{"formula": "Cr₂CdTe₄", "sg": "#227", "xc": "MACE-MPA-0 (machine-learned potential)", "lowest Γ-point phonon frequency excluding acoustic modes (imaginary reported as negative) [cm^-1]": 56.62}
{"formula": "Ti₂Mg₂SrO₇", "sg": "#8", "case": "Cm-type order, 50% pairs of dissimilar atoms", "xc": "DFT-PBEsol", "remark": "doubtful: it relaxed to a cell whose proportions differ from the given one's by over 8%", "orientationally averaged effective hole mass (harmonic average) [m₀]": 1.827, "total energy with respect to the Imm2-ordered phase [meV atom⁻¹]": 92.45}
{"formula": "SnC₂O₄", "sg": "#15", "case": "-1% (001) biaxial strain", "xc": "r2SCAN+rVV10", "longest Sn bond length in the first coordination shell [angstrom]": 2.378, "strain component in the direction normal to (001) [%]": 0.671}
{"formula": "WS2", "case": "sheet, -0.5% biaxial strain in its plane", "xc": "DFT-r2SCAN", "lowest Γ-point phonon frequency excluding acoustic modes (imaginary reported as negative) [cm^-1]": 296.2}